Relaxed structures from a DFT study of the gas-phase protolysis MoO(OH)2Cl2 + H2O → MoO(OH)3Cl + HCl

They can include metastable forms and fragments. Learned potentials proposed many of the starting structures.

A free molecule (1 Cl, 3 H, 1 Mo and 4 O atoms, singlet), relaxed in ωB97X-D3(BJ):
9
pbc="F F F"
Mo -0.256 0.304 0.01
Cl -1.167 -1.907 0.097
O -0.025 -0.209 -1.776
H -0.292 -1.086 -2.079
O 1.134 1.525 -0.09
H 2.076 1.316 -0.142
O 0.186 -0.157 1.771
H -0.046 -1.022 2.13
O -1.61 1.234 0.078

The reactants' complex (2 Cl, 4 H, 1 Mo and 4 O atoms, singlet), relaxed in ωB97X-D3(BJ):
11
pbc="F F F"
Mo -0.561 0.567 -0.398
Cl -1.655 -1.533 -0.454
Cl -1.633 0.781 1.659
O 0.594 -0.291 -1.617
H 0.236 -0.978 -2.193
O 0.728 1.794 0.084
H 1.414 1.517 0.709
O -1.566 1.441 -1.35
O 0.931 -0.734 1.121
H 0.343 -1.041 1.827
H 1.169 -1.522 0.612
